First-principles data

DFT (r2SCAN) run on tetragonal HfWO4 [P4/nmm] finished: DOS within ~0.4 eV of EF = 0.685 states/eV per atom
hybrid DFT (HSE06) run on trigonal Li3LaAs2 [P-3m1] finished: formation energy per atom = -1.17 eV atom⁻¹
mBEEF run on monoclinic Bi3SbSe3Te3 [Cm], neutral F_{i} center, 30-atom cell, μi = μi(pure element) (remark: doubtful: it includes the strain energy of another functional's geometry) finished: formation enthalpy = -1.89 eV
hybrid DFT (HSE06) run on hexagonal Y2SnN(10-10) [P63/mmc], 15.1 Å thick layer finished: work function = 3.32 eV
DFT (LDA) run on monoclinic Rb2CaBr4 [C2/m] finished: V/N = 32.2 Å³/atom
DFT (r2SCAN) run on trigonal HfNb2V3N6 [P3m1], neutral v_{Hf} center, 48-atom cell, μi = μi(pure element) finished: formation enthalpy = 1.22 eV
DFT-PBEsol run on ZrTiPd14 [P4/mmm], neutral Pd vacancy (site 2 of 5), 32-atom cell finished: DOS within ~0.4 eV of EF = 0.987 states/eV per atom
DFT (r2SCAN) run on monoclinic Y2C3N6 [C2/m], Al_{C} center (site 1 of 2), 1 out of 9 finished: substitution energy E_sub = 1.85 eV
HSE06+D3 run on monoclinic In4Se3S [P2/m] finished: electron effective mass m* = 0.15 m₀
GAM run on orthorhombic In2PAs(100) [Pca21], 3.6 Å thick layer finished: ionization potential = 5.32 eV
DFT-PBEsol run on trigonal Nb5WC3N3 [P3m1], O_{N} center (site 2 of 3), 1 out of 12 finished: substitution energy E_sub = -0.72 eV
DFT (LDA) run on Al2S3 [I41md] finished: calculated band gap Eg = 3.01 eV; vs experiment: Al2S3 (α, P61): band gap 4.1 eV (300 K)